First-principles data

We ran RPBE on interstitial carbon in the asymmetric Σ75 52.2° grain boundary (3 -4 0)/(2 -11 10) of body-centred cubic molybdenum (site ranked 118 of 140 from the most stable by a learned potential, 0.67 solute atoms per nm²) (remark: not checked against measurements) and found that its energy change on moving the solute from its most stable site in bulk Mo to this site (negative if bound) is -0.20 eV.